{"compound": "a-InGaZnO₄ obtained at a quenching rate of 3 K ps⁻¹", "system": "Ga atom (bonded to 4 O at 1.83 to 1.88 Å), quenched structure 2, no defects", "method": "r2SCAN with semicore states", "remark": "such values missed their lab check; a learned potential made the glass", "C_Q(⁷¹Ga) [MHz]": 25.2}
{"compound": "gaseous GeEtCl⁺", "system": "doublet, cation of: chloro(ethyl)germanium", "method": "ωB97X-D3(BJ)", "zero-point energy correction [eV]": 1.790}
{"compound": "free-standing (0001) film of 6 cation layers cut from layered hexagonal (P63/mmc) ZnO", "system": "hkl relative to a 3.4 Å × 3.4 Å × 4.4 Å cell, unpassivated", "method": "r2SCAN+rVV10", "remark": "not checked against measurements", "eff. coordination no., cation layer 1 from the surface, avg. of both faces": 3.7, "eff. coordination no., cation layer 2 from the surface, avg. of both faces": 4.4, "eff. coordination no., cation layer 3 from the surface, avg. of both faces": 4.4}
{"compound": "Si-terminated bare CoSi₂(111) surface (outermost trilayer Si-Co-Si)", "system": "I atom (bonded to Si) of intact adsorbed SiH2I2, coverage 0.91 × 10¹⁴ cm⁻²", "method": "r2SCAN ΔSCF on r2SCAN+rVV10 geometries", "remark": "not checked against measurements; at best metastable, as a reacted form is lower", "I 3d5/2 binding energy shift relative to I bonded to Si in gas-phase SiH₂I₂ (work function of the adsorbate-free surface added) [eV]": -0.98, "initial-state I 3d5/2 chemical shift referenced to Si-bonded I in the free SiH₂I₂ molecule, after adding the surface's pre-adsorption work function [eV]": 1.01, "final-state contribution to the I 3d5/2 core-level shift relative to I bonded to Si in gas-phase SiH₂I₂, with the work function of the adsorbate-free surface added [eV]": -1.99}
{"compound": "short-circuited Ru(0001)/Hf₀.₅Zr₀.₅O₂(111)/Ru(0001) capacitor with a polar Pca2_1 film", "system": "6 cation planes thick, ordered alloy, hcp Ru strained to fit the film, abrupt single-domain model, polarization counted from cubic fluorite, with 1 O added for each outermost cation at its top interface, polarized toward the top interface", "method": "r2SCAN+rVV10", "remark": "not checked against measurements; includes any change in the interface's reconstruction", "excess-oxygen formation energy at the initially stoichiometric interface (uncorrected, chemical potential set by O₂ at 0 K) [eV per O added]": -2.74}
{"compound": "reaction intermediate of PtCl₂(CO) + SiH₄ → PtH(SiH₃)Cl₂(CO) (oxidative addition, gas phase)", "system": "singlet state, old and new bonds both present", "method": "PW6B95-D3(BJ)//ωB97X-D3(BJ)", "remark": "not checked against measurements", "enthalpy at 298 K with respect to the infinitely separated reactants [kJ mol⁻¹]": -89.1}
{"compound": "SiOCH, modeled as methylated amorphous SiO₂ with 2.8 Si-CH₃ and 1.4 OH per nm²", "system": "bis(acetylacetonato)dicarbonylruthenium adsorbed on a full inhibitor layer of bis(dimethylamino)dimethylsilane (bound by SiMe2(NMe2)2 + H* → SiC4H12N* + C2H7N; 0.7 per nm²), 1.45 nm² surface unit cell", "method": "rev-vdW-DF2//r2SCAN+rVV10", "remark": "not checked against measurements; one patch of a glass that a learned potential made; the slab may have a lower form", "adsorption energy of the intact molecule, negative when bound [eV]": -0.72}
{"compound": "wurtzite AlN with B on 4.17% of the cation sites and Y on 4.17% of the cation sites", "system": "stress-free, one quasi-random Al44B2Y2N48 cell, single domain", "method": "DFT-LDA", "remark": "not checked against measurements", "elastic stiffness constant C11 [GPa]": 373, "elastic stiffness constant C12 [GPa]": 145, "elastic stiffness constant C13 [GPa]": 121, "elastic stiffness constant C33 [GPa]": 353, "elastic stiffness constant C44 [GPa]": 108}
{"compound": "gas-phase reaction HCl + Si(CH3)(OSiH3)3 → CH4 + SiCl(OSiH3)3", "system": "second reactant: a molecular model of a methyl; surface modeled: a low-k organosilicate", "method": "transition-state theory with Eckart tunneling on PW6B95-D3(BJ)//ωB97X-D3(BJ)", "remark": "not checked against measurements", "log₁₀ of the rate coefficient in cm³ molecule⁻¹ s⁻¹ at 100 °C in the high-pressure limit": -35.5, "log₁₀ of the rate coefficient in cm³ molecule⁻¹ s⁻¹ at 200 °C in the high-pressure limit": -30.9, "log₁₀ of the rate coefficient in cm³ molecule⁻¹ s⁻¹ at 300 °C in the high-pressure limit": -27.8, "log₁₀ of the rate coefficient in cm³ molecule⁻¹ s⁻¹ at 400 °C in the high-pressure limit": -25.6}
{"compound": "isolated Na⁰–Mo⁰ atom pair", "system": "lowest-energy state found, classical scattering from the repulsive branch, as a function of c.m. collision energy", "method": "scalar-relativistic ωB97M-V", "remark": "not checked against measurements", "momentum transfer cross-section σ_mt at a collision energy of 100 eV [Å²]": 3.47, "momentum transfer cross-section σ_mt at a collision energy of 300 eV [Å²]": 1.92, "momentum transfer cross-section σ_mt at a collision energy of 1000 eV [Å²]": 0.954, "momentum transfer cross-section σ_mt at a collision energy of 3000 eV [Å²]": 0.447}
{"compound": "elemental silicon-I", "system": "Au on a lattice site", "method": "hybrid DFT (HSE06)", "ZPL energy for hole capture by the -1 charge state [eV]": 0.71}
{"compound": "clean TiN(100)", "system": "tricarbonyl(trimethylenemethane)ruthenium adsorbed on a full inhibitor layer of pyrrole (bound by pyrrole → C4H4N* + ½ H2; 3.9 per nm²), less one molecule per cell,, 1.78 nm² surface unit cell", "method": "transition-state theory on rev-vdW-DF2//r2SCAN+rVV10", "remark": "not checked against measurements; the inhibitors move aside, over an unknown barrier; with estimated vibrations", "Arrhenius E_a for molecular desorption at 250 °C [eV]": 0.84, "lg(k_des/s⁻¹), molecular desorption, T = 150 °C": 7.5, "lg(k_des/s⁻¹), molecular desorption, T = 250 °C": 9.4, "lg(k_des/s⁻¹), molecular desorption, T = 350 °C": 10.7}
{"compound": "the gas-phase dissociative electron attachment e⁻ + GeFCl2 → GeCl2 + F⁻", "method": "ωB97M-V//ωB97X-D3(BJ)", "remark": "not checked against measurements", "thermodynamic threshold energy at 0 K [eV]": -0.23}
{"compound": "gas-phase dissociative electron attachment e⁻ + IrCp(CO)(PMe3) → Ir(CO)(PMe3) + Cp⁻", "method": "PBE0-D3(BJ)//ωB97X-D3(BJ)", "remark": "not checked against measurements", "thermodynamic threshold energy at 0 K [eV]": 2.25}
{"compound": "reaction Ru(hfac)* + O* → Ru(CF3C(O)CC(CF3)O)* + OH* on Ru(0001)", "system": "hfac: hexafluoroacetylacetonate", "method": "rev-vdW-DF2", "remark": "this method puts whole depositions too far uphill", "reaction energy relative to isolated adsorbed species, without coadsorbate interactions [eV]": 0.50}
{"compound": "amorphous SiO₂ capacitor with W(110) electrodes and 1.8 excess O atoms per nm²", "system": "model's 47 W atoms bonded to 14 W in the electrode in a stack", "method": "PBEsol on r2SCAN geometries", "remark": "atoms' shifts narrowly missed their lab check; one small model of the interface; the stack has a lower, rebuilt form", "average W 4f core-level shift in the initial-state approximation, relative to the mean binding energy inside the electrode [eV]": -0.01, "lowest W 4f binding energy shift without final-state screening, with zero at the mean line in the electrode interior [eV]": -0.06, "W 4f ΔBE (initial state, max) vs. the electrode-interior average [eV]": 0.06}